Calculated properties

[r²SCAN] amorphous In-Ga-Zn-O (In:Ga:Zn = 2:1:1), O atom (of a hydroxyl; neighbours Ga at 2.12 Å (which has 5 O), In at 2.15 Å (5 O), In at 2.27 Å (6 O); H at 0.975 Å; 0.97 Å from the defect) at interstitial H (charge -1; as a hydroxyl; nearest metals In at 2.4 Å, Ga at 2.5 Å, In at 2.8 Å, In at 2.8 Å and In at 3.2 Å) (remark: such values missed their lab check; a learned potential made the glass; it may ionize in a larger cell; metals trap two of the electrons, and in HSE06 such forms are almost never as stable as charge +1; includes a lasting rearrangement of the glass): ¹⁷O quadrupolar coupling constant C_Q = -5.06 MHz, EFG asymmetry parameter η = 0.24
[r²SCAN] amorphous In-Ga-Zn-O (In:Ga:Zn = 2:1:2), O atom (bonded to 2 In and 1 Ga; 3.61 Å from the defect) at an O vacancy with one H 2.2 Å away (charge -1; as H on metal; the missing O was bonded to 2 In and 1 Zn; the metals nearest to the vacant site are Zn at 1.7 Å, In at 2.0 Å, In at 2.4 Å, Zn at 2.9 Å and Ga at 3.5 Å) (remark: such values missed their lab check; a learned potential made the glass; metals trap two of the electrons, and in HSE06 such forms are almost never as stable as charge +1): ¹⁷O quadrupolar coupling constant C_Q = 4.68 MHz, EFG asymmetry parameter η = 0.39
[r²SCAN] amorphous In-Zn oxide (In:Zn = 1:1), O atom (neighbours In at 2.03 Å (which has 5 O), In at 2.12 Å (5 O), In at 2.20 Å (6 O); 2.98 Å from the defect) at interstitial H (charge -1; as H on metal; nearest metals In at 1.8 Å, Zn at 2.6 Å, In at 3.1 Å, Zn at 3.1 Å and Zn at 3.1 Å) (remark: such values missed their lab check; a learned potential made the glass; usually not the lowest form at this charge): ¹⁷O quadrupolar coupling constant C_Q = 5.64 MHz, EFG asymmetry parameter η = 0.56
[LAK on r²SCAN geometries] non-crystalline In-Zn oxide of metal composition In:Zn = 2:1, O atom (bonded to 4 Zn; 3.12 Å from the defect) at an O vacancy (charge 0; the missing O was bonded to 3 In and 1 Zn; nearest metals In at 1.7 Å, In at 2.2 Å, Zn at 2.3 Å, In at 2.7 Å and Zn at 3.4 Å) (remark: such values missed their lab check; a learned potential made the glass; it may ionize in a larger cell): ¹⁷O quadrupolar coupling constant C_Q = 1.82 MHz
[HSE06 on r²SCAN geometries] non-crystalline Ga-Zn oxide of metal composition Ga:Zn = 1:1, O atom (bonded to 1 Ga and 2 Zn; 3.61 Å from the defect) at interstitial H (charge -1; as a hydroxyl; nearest metals Zn at 2.4 Å, Zn at 2.5 Å, Ga at 2.6 Å, Ga at 2.7 Å and Zn at 2.7 Å) (remark: such values missed their lab check; a learned potential made the glass; metals trap two of the electrons; includes a lasting rearrangement of the glass): ¹⁷O quadrupolar coupling constant C_Q = 5.53 MHz
[r²SCAN] non-crystalline Ga-Zn oxide of metal composition Ga:Zn = 1:5, O atom (bonded to 4 Zn; 3.58 Å from the defect) at an O vacancy (charge 0; the missing O was bonded to 5 Zn; nearest metals Zn at 1.9 Å, Zn at 2.0 Å, Zn at 2.1 Å, Zn at 2.4 Å and Zn at 2.6 Å) (remark: such values missed their lab check; a learned potential made the glass): ¹⁷O quadrupolar coupling constant C_Q = -2.59 MHz, EFG asymmetry parameter η = 0.58
[HSE06 on r²SCAN geometries] non-crystalline In-Ga oxide of metal composition In:Ga = 2:1, O atom (bonded to 3 In; 2.64 Å from the defect) at an O vacancy (charge +2; the missing O was bonded to 2 In and 1 Ga; nearest metals Ga at 2.0 Å, In at 2.0 Å, In at 2.5 Å, In at 3.4 Å and In at 3.4 Å) (remark: such values missed their lab check; a learned potential made the glass): ¹⁷O quadrupolar coupling constant C_Q = 4.91 MHz
[r²SCAN] non-crystalline Ga-Zn oxide of metal composition Ga:Zn = 2:1, O atom (bonded to 1 Ga and 3 Zn at 1.89 to 2.14 Å), melt-quench model no. 4, without defects (remark: such values missed their lab check; a learned potential made the glass): ¹⁷O quadrupolar coupling constant C_Q = 2.82 MHz, EFG asymmetry parameter η = 0.50